- InGaZnO4 in P2/m, no. 10, native O interstitial, Ga and Zn ordered in rows, charge -2, atom: Ga with 5 O at 1.87 to 1.98 Å, 1.9 Å from the defect: HSE06 ΔSCF on r2SCAN geometries (remark: such values missed their lab check, which had only other elements) Ga 2p core-level shift relative to the perfect crystal -1.10 eV